First-principles data

Task: estimate the r2SCAN result for cubic AlCr<sub>2</sub>Mo (space group Fm-3m) (remark: doubtful).
Answer: electronic DOS in a window of about ±0.2 eV centered on the Fermi energy 0.161 states/eV per atom, avg. Fermi velocity v<sub>F</sub> 3.194 10⁵ m/s, spin polarisation in the vicinity of the Fermi level -90.95 % and maximum atom-resolved spin moment 2.033 μB

Q: What does WC give for orthorhombic Rh<sub>2</sub>Mo (space group Immm)?
A: The volume is 14 Å3/atom.